W (110), bare, reaction HfCp(NMe2)3 → Hf(C5H5)(NMe2)2* + NMe2* (HfCp(NMe2)3 = (cyclopentadienyl)tris(dimethylamido)hafnium) at a full inhibitor layer of benzotriazole (bound by benzotriazole → C6H5N3*; 2.0 per nm²), cell footprint 1.48 nm² by r²SCAN+rVV10 (remark: not checked against measurements) => energy of the adsorbed products relative to the separated reactants 0.41 eV